First-principles data

wurtzite GaN (P63mc), Li on Ga's site next to interstitial H, charge +1, spin 1, about Cs symmetry, nucleus: Ga with 4 N at 1.93 to 1.95 Å, 1.95 Å from the atom with the most spin, mean of 2 alike, the higher in isotropic coupling's size of 2 such
functional: DD-PBE0 on HSE06 geometries
⁶⁹Ga quadrupolar coupling constant C_Q: 13.6 MHz
spin density integrated over the atom's Voronoi cell: -0.005 electrons

β-Ga2O3 (C2/m), Sr on Ga's site, charge 0, spin 1/2, on the Ga site with 6 O at a mean 2.00 Å, about C1 symmetry, nucleus: Ga with 4 O at 1.82 to 1.86 Å, 2.92 Å from the atom with the most spin
functional: PBEsol on HSE06 geometries
remark: a lower, rearranged state exists
⁶⁹Ga quadrupolar coupling constant C_Q: 12.8 MHz
spin density integrated over the atom's Voronoi cell: -0.003 electrons